{"compound": "ZnB2N2", "space_group": "R-3m, rhombohedral", "method": "r2SCAN+rVV10", "enthalpy of formation [eV per atom]": -1.06}
{"compound": "LuFeCuGe2", "space_group": "I-4m2", "method": "r²SCAN", "enthalpy of formation [eV per atom]": -0.40}